First-principles data

Task: estimate the r²SCAN result for Ti_Sc (next to 5 Cl and 1 Co) in Sc7CoCl12 (R-3) (1 of 14 replaced).
Answer: ΔE_sub 1.12 eV

Task: estimate the PET-OMat-S (machine-learned potential) result for Ru substituting for Nb in NbCo2 (Fd-3m) (1 in 8).
Answer: ΔE_sub 0.17 eV